In2Al3NSb4 (space group R3m, No. 160); DFT-PBEsol; ΔEf: 0.07 eV per atom
Y3Zn2Ga (space group P-3m1, No. 164); DFT-PBEsol; bulk modulus B0: 70 GPa
Ba3GeO (space group Pm-3m, No. 221); MACE-MPA-0 (machine-learned potential); V/N: 31.4 Å3/atom
ZnCuSn2O6 (space group R3, No. 146); DFT-PBEsol; ΔEf: -1.38 eV per atom
Au6In5 (space group C2/m), -1.5% uniaxial strain along [100]; SevenNet-l3i5 (machine-learned potential) (remark: doubtful: it relaxed to a cell whose proportions differ from the given one's by over 8%); E(ε) − E(0): 0.327 meV atom⁻¹; stress along the uniaxial loading direction (positive for tension): -0.292 GPa
BeAu2GeSe4 (space group Ama2); DFT-PBEsol; V/N: 22.9 Å3/atom
MgHgZn2TeSe3 (space group Cc, No. 9); DFT (r2SCAN); V/N: 26.6 Å3/atom
Hf2TiS4Se2 (space group Cm, No. 8), +1% (001) biaxial strain; MACE-MPA-0+D3(BJ) (machine-learned potential); E(ε) − E(0): 2.124 meV atom⁻¹; average in-plane stress (tensile positive): 1.558 GPa